Simulation summary

formula & symmetry & system & theory & remark & result & measured \\
\hline
VNi5Cu2 & I4/mmm & (001) surface, no spin & DFT-r2SCAN & - & surface energy per unit area 1.97 J/m² & - \\
Tl2MnSnTe4 & I-42m & - & DFT-r2SCAN & - & largest site-resolved magnetic moment 4.41 μ_B; spontaneous magnetization 0.00 T; energy of the lowest non-ferromagnetic order relative to the ferromagnetic state -14 meV per magnetic atom & - \\
ordered In0.5Ga0.5O & Ima2, #46 & - & DFT-r2SCAN & - & B0 65 GPa & - \\
SrAg2GeS4 & I222 & - & DFT-HSE06 & - & calculated E_gap 1.42 eV & SrAg2GeS4 (tetragonal): band gap = 1.73 eV \\
AgLuTe2 & P3m1, #156 & - & DFT-r2SCAN & - & crystallographic density Dx 7.22 g/cc; decomposition energy ΔEd (compound minus competing phases) 28 meV atom⁻¹; cohesive energy 3.92 eV atom⁻¹ & density = 8.06 g/cm³ (trigonal, CuScS2 type, X-ray) \\
CInNbV & P-3m1, #164 & wavelength: 633, thickness: 10 & DFT-PBEsol & - & CIE b* -2; chroma C* 3; flat-surface solar absorptance 46 %; daylight transmittance at a film thickness of 10 nm 20 %; photon-energy span of the hyperbolic band 0.00 eV; reflectance contrast between polarisations at 633 nm 2 points & - \\
BLiMgN2 & I-4m2, #119 & - & r2SCANh & without LO-TO splitting & highest Γ-point phonon frequency 1745 cm⁻¹ & - \\
B2RuY & Pnma, #62 & (101) facet & DFT-r2SCAN & - & surface energy per unit area 1.78 J/m² & - \\
β-Ga2O3 & C2/m, #12 & - & Boltzmann equation in r2SCAN & - & proportion of κL due to wave-like phonon tunnelling at 300 K (Boltzmann equation, r2SCAN) 1.76 %; r2SCAN anisotropy ratio (max/min) of the lattice thermal conductivity κL at 300 K 1.65; r2SCAN phonon thermal conductivity κph in the direction of poorest heat conduction at 300 K 13.49 W/(m K); r2SCAN average phonon linewidth-to-frequency ratio at 300 K 1.3 %; r2SCAN BTE lattice thermal conductivity at 300 K, averaged over x, y and z 17.52 W/(m K) & thermal conductivity = 21 W/(m K) (β) \\
GeK2Se4 & P21/c, #14 & (100) facet & r2SCAN+rVV10 & - & IP 5.07 eV & - \\
KWSbO6 & Ima2 & - & DFT-r2SCAN & - & ΔHf -2.07 eV atom⁻¹ & - \\
Gd2Mo4O15 & P21/c, #14 & gap: own, wavelength: 589, thickness: 30 & r2SCAN+U with independent particles and r2SCAN+U's gap & - & variation of the optical absorption onset with polarisation 0.04 eV; optical absorption coefficient α at 589 nm 0.00 per μm; photovoltaic efficiency limit for an absorber thickness of 30 nm 0.19 %; IPA optical dielectric constant 4.35; Abbe number Vd 16.9 & - \\
PbS2Ti & R-3m, #166 & - & r2SCAN+rVV10 & - & modulus of rigidity 20 GPa; Young's modulus (Y) 54 GPa & - \\
GeLi2S4Sn & I-42m, #121 & - & G0W0 with spin-orbit coupling & - & calculated E_gap 2.58 eV & - \\
Al3CuEr3Si2 & P-62m, #189 & - & r2SCAN with the coupling to phonons & - & linear specific heat coefficient γel (r2SCAN, incl. any SOC correction) 10.72 mJ/(mol K²) & - \\
CdSSe4Zn4 & Imm2, #44 & temperature: 300 & DFT-PBEsol & - & largest principal value of the PBEsol BTE lattice thermal conductivity tensor at 300 K 10.65 W/(m K); average lattice thermal conductivity of the isotopically pure crystal at 300 K (BTE, PBEsol) 9.89 W/(m K); PBEsol-BTE ratio of four-phonon to total scattering for heat-transporting modes at T = 300 K 19.0 %; MFP above which phonons contribute half of κL at 300 K from the Boltzmann transport equation with PBEsol 239.8 nm; phonon thermal conductivity in the a direction at 300 K from the BTE with PBEsol force constants 10.65 W/(m K); PBEsol phonon thermal conductivity in the b direction at 300 K from Boltzmann transport theory 8.37 W/(m K) & - \\